Simulation summary

At the the free ion's multiplets level, trigonal BaEuAl$_{4}$O$_{8}$ (P-31m) shows a free f ion's effective moment at 300 K of 7.9 μB. At the DFT (r2SCAN) level, LaNiZn4Ge2 (P4/mmm) shows a net moment of 0.00 μB per atom.